DFT results

Compound	Symmetry	Case	Method	Remark	Result
ScBi2FeO6	R3, rhombohedral	biaxial ε∥ = -1.2%, (0001) plane	PET-OMat-S (machine-learned potential)	-	strain energy per atom 3.364 meV atom⁻¹; mean in-plane stress (negative in compression) -3.406 GPa
beta-tridymite SiO2	P63/mmc	+0.75% shear strain between [0001] and [1-100]	CHGNet 0.3.0 (machine-learned potential)	-	strain energy per atom 0.117 meV atom⁻¹; shear stress 0.290 GPa
rock-salt LiH	-	ε_[111] = +2%, uniaxial	LDA	-	strain energy per atom 0.840 meV atom⁻¹; tension-positive uniaxial stress 2.149 GPa
ZrSn3S8	R-3m, rhombohedral	biaxial ε∥ = +1.5%, (0001) plane	PBE	-	strain energy per atom 2.801 meV atom⁻¹; mean in-plane stress (negative in compression) 1.187 GPa
MgCdZnO3	Cm, monoclinic	ε_[001] = +2%, uniaxial	MACE-MPA-0+D3(BJ) (machine-learned potential)	-	strain energy per atom 0.733 meV atom⁻¹; tension-positive uniaxial stress 0.915 GPa
TiMo6	Fmmm	-2.4% biaxial strain in the (010) plane, other dimensions held	SevenNet-l3i5 (machine-learned potential)	-	strain energy per atom 31.99 meV atom⁻¹; mean in-plane stress (negative in compression) -14.22 GPa
WMo2	Fmmm, orthorhombic	ε_[001] = +1%, uniaxial	PET-OMat-S (machine-learned potential)	-	strain energy per atom 1.497 meV atom⁻¹; tension-positive uniaxial stress 2.995 GPa
24R-SiC	-	under uniaxial strain of +2.4% in the [1-100] direction, other dimensions fixed	non-SCC DFTB (tight binding)	-	strain energy per atom 7.819 meV atom⁻¹; tension-positive uniaxial stress 9.181 GPa
NiO	-	freestanding sheet, biaxial in-plane strain ε = +1%	rigid-ion Morse (force field)	-	strain energy per atom 4.110 meV atom⁻¹; average in-plane stress σ2D (+ tensile, − compressive) 1.590 N/m
Al3NPAs	P3m1, trigonal	under uniaxial strain of +1.5% in the [0001] direction, other dimensions fixed	MACE-MPA-0 (machine-learned potential)	-	strain energy per atom 2.645 meV atom⁻¹; tension-positive uniaxial stress 3.115 GPa
InGa2Al3N6	P3m1, trigonal	ε_[0001] = -2%, uniaxial	PET-MAD-S 1.6+D3(BJ) (machine-learned potential)	-	strain energy per atom 4.513 meV atom⁻¹; tension-positive uniaxial stress -6.268 GPa
W3MoS2Se6	Pm, monoclinic	under uniaxial strain of +4.5% in the [010] direction, other dimensions fixed	MACE-MPA-0+D3(BJ) (machine-learned potential)	-	strain energy per atom 24.01 meV atom⁻¹; tension-positive uniaxial stress 7.928 GPa
PtPdSi2	P21/m, monoclinic	biaxial ε∥ = -3%, (010) plane	PET-OMat-S (machine-learned potential)	-	strain energy per atom 17.50 meV atom⁻¹; mean in-plane stress (negative in compression) -6.163 GPa
HfZr2Ti2N5	R-3m, rhombohedral	biaxial ε∥ = -2.4%, (0001) plane	SevenNet-l3i5 (machine-learned potential)	-	strain energy per atom 16.13 meV atom⁻¹; mean in-plane stress (negative in compression) -9.878 GPa
AlCl3	C2/m	+1% uniaxial strain along [010]	PBEsol+D3	-	strain energy per atom 0.474 meV atom⁻¹; tension-positive uniaxial stress 0.719 GPa
Sc2GaN3	P-3m1	-2.25% biaxial strain in the (0001) plane	vdW-DF-C09	-	strain energy per atom 17.74 meV atom⁻¹; mean in-plane stress (negative in compression) -12.35 GPa
BiSbTe3	-	freestanding sheet, +0.75% in-plane uniaxial strain perpendicular to the shortest lattice vector	PBEsol	-	strain energy per atom 0.249 meV atom⁻¹; in-plane uniaxial stress (+ tensile, − compressive) 0.413 N/m
Ru2RhNiAl4	R-3m	-2% uniaxial strain along [0001]	PET-OMat-S (machine-learned potential)	-	strain energy per atom 5.089 meV atom⁻¹; tension-positive uniaxial stress -6.393 GPa
SrPtSb	P-6m2, hexagonal	biaxial ε∥ = +1.5%, (0001) plane	PBE	doubtful	strain energy per atom 5.750 meV atom⁻¹
MoSSe	-	freestanding sheet, +2% in-plane uniaxial strain perpendicular to the shortest lattice vector	Stillinger-Weber (force field)	-	strain energy per atom 3.518 meV atom⁻¹; in-plane uniaxial stress (+ tensile, − compressive) 1.870 N/m
Pt3TeSe5	P3m1, trigonal	biaxial ε∥ = +3%, (0001) plane	PBE+D3(BJ)	-	strain energy per atom 19.87 meV atom⁻¹; mean in-plane stress (negative in compression) 5.154 GPa
NaBeSb	P63/mmc, hexagonal	-2.4% biaxial (0001) strain at constant perpendicular cell length	SevenNet-0+D3(BJ) (machine-learned potential)	-	strain energy per atom 13.03 meV atom⁻¹; mean in-plane stress (negative in compression) -4.199 GPa
Li2TaNbO6	R3, rhombohedral	+2.25% biaxial (11-20) strain at constant perpendicular cell length	PET-OMAD-S (machine-learned potential)	-	strain energy per atom 9.412 meV atom⁻¹; mean in-plane stress (negative in compression) 5.939 GPa
SnGeO4	Pmn21, orthorhombic	biaxial ε∥ = +1%, (010) plane	rigid-ion Morse (force field)	-	strain energy per atom 2.518 meV atom⁻¹; mean in-plane stress (negative in compression) 3.755 GPa